When Cd5 F5 H6 O7 Tl1 in P1, no. 1 is calculated with r2SCAN+rVV10, the total magnetic moment per atom is 0.0 μ_B/atom.

We ran HSE06 on Al1 As3 In2 in I-4m2, no. 119 and found that its computed band-gap energy is 1.1 eV.

When the (010) surface plane of Au1 Co1 O2 in Cmmm, no. 65 is calculated with r2SCAN, the work function is 5.2 eV.

We ran r2SCAN on B1 Na5 O4 in I222, no. 23 and found that its volume per atom is 12 Å³/atom.

When CrZr2AsSe4 in C2/m is calculated with r2SCAN+rVV10, the crystal density is 5.64 g/cm^3, the atomisation energy per atom is 4.80 eV atom⁻¹ and the D(EF) is 0.303 per eV per atom.

We ran r2SCAN on Al1 Ni6 Si1 in Fm-3m, no. 225 and found that its volume per atom is 11 Å³/atom.

When ScNiPt2 in P4/mmm is calculated with r2SCAN, the maximum magnetic moment on an individual atom is 0.60 μB, the magnetic polarization J is 0.12 T, the absolute value of the spin polarization at EF is 65 % and the ferromagnetic stabilization energy relative to the lowest competing magnetic order is 41 meV per magnetic atom.

When La2CoN2 in I4/mmm is calculated with r2SCAN (remark: the magnetic order is undecided), the ferromagnetic stabilization energy relative to the lowest competing magnetic order is -1 meV per magnetic atom.

When ScSnSbS5 in Pnma is calculated with r2SCAN+rVV10, the volume per atom is 24 Å³/atom.

When S2 Se1 Ti2 in Cc, no. 9 is calculated with r2SCAN+rVV10, the volume per atom is 18 Å³/atom.

We ran r2SCAN+rVV10 on Ge2 Mo1 P6 in P-1, no. 2 and found that its volume per atom is 18 Å³/atom.

When Au1 Ca6 O8 in I4/mmm, no. 139 is calculated with HSE06, the computed band-gap energy is 1.9 eV.

When Ba1 O4 Sc2 in C2/c, no. 15 is calculated with r2SCAN, the formation energy from the elements is -3.6 eV atom⁻¹.

When the (310) surface plane of O4 Ti1 V2 in Fd-3m, no. 227 is calculated with r2SCAN+U, the ionization potential is 3.7 eV.

When B2 O3 in Cc, no. 9 is calculated with r2SCAN, of the electrons alone, at long wavelengths, the real part of the refractive index is 1.412 and the optical birefringence is 0.148. Experiment gives B2 O3 (amorphous) a refractive index of 1.4597 (at 589 nm, 298 K, glass annealed 14 h at 498.6 K). Experiment gives B2 O3 (hexagonal, P3121) a size of the birefringence of 0.033.

We ran r2SCAN on the (111) surface plane of Co3 Ir1 S8 Zn2 in P-43m, no. 215 (non-spin-polarized) (remark: may be polar) and found that its surface formation energy is 1.2 J/m².